beta-sulphur trioxide was studied in r2SCAN0, where its calculated maximum gap around the Fermi energy equals 8.983 eV and its calculated energy of the lowest unoccupied state relative to the highest occupied state equals 8.983 eV.